DFT results

Mo(CO)6 adsorbed on hydroxylated SiO2(101) in the α-cristobalite phase with 4.9 single (Q³) silanol sites per nm² (1.63 nm² periodic slab model) was studied in HSE06-D3(BJ)//r2SCAN+rVV10 (remark: not checked against measurements), where its molecular adsorption energy (negative if bound) equals -0.61 eV.
Within r2SCAN+rVV10, bis(cyclopentadienyl)dimethylhafnium adsorbed on a full inhibitor layer of aniline (bound by aniline → C6H6N* + ½ H2; 2.7 per nm²) on clean (110) facet of W (1.48 nm² periodic slab model) (remark: not checked against measurements; its electronic state is in doubt) is found to have a molecular adsorption energy (negative if bound) of -0.85 eV.
Bis(ethylcyclopentadienyl)ruthenium adsorbed on a full inhibitor layer of CF3C2H4SH (bound by CF3C2H4SH → C3H4SF3* + ½ H2; 5.6 per nm²), less one molecule per cell, on clean TiN(100) surface (1.78 nm² periodic slab model) was studied in r2SCAN+rVV10 (remark: not checked against measurements), where its molecular adsorption energy (negative if bound) equals -0.72 eV.
Within rev-vdW-DF2//r2SCAN+rVV10, trihydrido(trimethylamine)aluminium adsorbed on a full inhibitor layer of butanethiol (bound by BuSH → C4H9S* + ½ H2; 5.7 per nm²) on bare Ru(0001) (1.57 nm² cell) (remark: not checked against measurements) is found to have a molecular adsorption energy (negative if bound) of -0.29 eV.
H2 adsorbed on amorphous HfO2 surface with 6.7 OH per nm², after dissociative adsorption Ru(chd)(CO)3 → Ru(chd)(CO)2* + CO (1.19 nm² periodic slab model) was studied in r2SCAN+rVV10 (remark: not checked against measurements; one patch of a glass that a learned potential made), where its molecular adsorption energy (negative if bound) equals -0.10 eV.
Within ωB97M-V//r2SCAN+rVV10, H2 adsorbed on amorphous WO3 with 4.1 OH per nm² (a model of tungsten's native oxide), carrying the product of MoF6 → MoF5* + F* (1.46 nm² periodic slab model) (remark: not checked against measurements; one patch of a glass that a learned potential made; the precursor's own reaction is doubtful) is found to have a molecular adsorption energy (negative if bound) of -0.15 eV.
Within HSE06-D3(BJ)//r2SCAN+rVV10, H2 adsorbed on β-Si3N4(0001) with 6.0 OH and 6.0 NH per nm², carrying the product of O-H* + RuCpEt(CO)2 → O-Ru(C5H5)(CO)2* + C2H6 (1.50 nm² periodic slab model) (remark: not checked against measurements; the slab has a lower form) is found to have a molecular adsorption energy (negative if bound) of -0.10 eV.
Within rev-vdW-DF2//r2SCAN+rVV10, triethylaluminium adsorbed on a full inhibitor layer of aniline (bound by aniline → C6H6N* + ½ H2; 5.4 per nm²), less one molecule per cell, on clean (111) facet of Cu (1.48 nm² periodic slab model) (remark: not checked against measurements) is found to have a molecular adsorption energy (negative if bound) of -0.63 eV.